- N1 W2 in I4_1/amd, No. 141, Co_i defect: optB86b-vdW on r2SCAN geometries (remark: not checked against measurements; the host's order may not be its lowest; a lower, disordered structure isn't counted) E_sol(Co) vs. bulk Co 2.98 eV
- an NbOI2-type monolayer of NbOFCl (F above, Cl below), relaxed from a polar start: PBEsol with spin-orbit coupling (remark: not checked against measurements; another form is lower than the polar one) valence band maximum relative to the vacuum above (at 0.85 of the way from X to S) -6.340 eV, conduction band minimum at Y relative to the top vacuum level -5.934 eV
- wurtzite AlN in P63mc, Mg on Al's site next to Y on Al's site, charge +1, spin 1, about C1 symmetry, nucleus: N with 2 Al at 1.88 to 1.91 Å, 1 Mg at 2.10 Å and 1 Y at 2.19 Å, with the most spin: HSE06 p contribution to the site's PAW-sphere spin magnetisation 0.487 electrons
- 4H-SiC, Mg_Si-Si_C, 4H polytype, charge +3, spin 1/2, on the quasi-cubic site of C and the quasi-cubic site of Si, about Cs symmetry, nucleus: Si with 4 C at 1.86 to 1.89 Å, 2.86 Å from the atom with the most spin, mean of 3 alike: PBEsol on HSE06 geometries (remark: the isotropic part lacks core polarization) ²⁹Si isotropic hf coupling (Axx + Ayy + Azz)/3 -20.9 MHz, anisotropic ²⁹Si hyperfine constant b (A∥ = a + 2b) -1.80 MHz
- monoclinic ZrO2 in P2_1/c, No. 14, Al_Zr-Ge_Zr, net charge -1 e: r²SCAN (remark: such values missed their lab check) initial-state shift in O 1s core-electron binding energy (ΔCEBE) from its perfect-crystal value, for a single atom 2.9 Å from the defect center -0.37 eV, initial-state shift in O 1s core-electron binding energy (ΔCEBE) from its perfect-crystal value, for a single atom 3.0 Å from the defect center -0.44 eV, initial-state shift in O 1s core-electron binding energy (ΔCEBE) from its perfect-crystal value, for a single atom 3.4 Å from the defect center -0.88 eV, initial-state O 1s core-level shift (CLS, binding-energy scale) from the perfect lattice for one atom in the shell 3.8 Å from the defect center, ranked 3rd of the shell's 3 site classes by decreasing value -0.51 eV, O 1s BE(defective) − BE(pristine), initial state only, single atom, 2nd highest value of 3 kinds of site at 3.8 Å from the defect centre -0.37 eV, initial-state O 1s core-level binding-energy shift relative to the perfect crystal (single atom 3.8 Å from the defect center, highest value among 3 inequivalent sites at that distance) 0.24 eV
- theta-Al2O3, N_O-V_Al, charge -2, spin 1, on the Al site with 4 O at a mean 1.77 Å and the O site with 3 Al at a mean 1.83 Å, about Cs symmetry, nucleus: O with 3 Al at 1.76 to 1.85 Å, 2.7 Å from the atom with the most spin, mean of 2 alike: PBEsol on HSE06 geometries isotropic hyperfine interaction with the oxygen-17 nucleus -4.81 MHz, ¹⁷O dipolar hyperfine coupling T (A∥ = a_iso + 2T) -2.63 MHz, ¹⁷O nuclear quadrupole coupling e²Qq/h 3.77 MHz, spin density integrated over the atom's Voronoi cell 0.029 electrons
- bare (100)-oriented germanium surface with asymmetric dimers in a primitive (2×2) pattern, O atom (bonded to 2 H, and to Ge of the surface) of intact adsorbed H2O, surface coverage 0.78 nm⁻²: r2SCAN ΔSCF on r2SCAN+rVV10 geometries O 1s BE (vs. E_vac of the adsorbate-free surface, one-point calibration to experiment) 539.10 eV
- hydroxylated bixbyite In2O3(111), with 3.4 bridging OH per nm², reaction O-H* + MgCp2 → O-Mg(C5H5)* + CpH (first ligand exchange), 1.78 nm² cell: r2SCAN+rVV10 (remark: this method missed its lab check on barriers; a higher saddle may lie on the way; a lower path may exist) transition-state energy relative to the adsorbed state 1.45 eV, TS energy vs. separated reactants -0.26 eV, activation energy of the reverse reaction starting from the adsorbed products 1.34 eV, energetic span of the reaction path, desorption included (largest rise from any state to a later one) 1.45 eV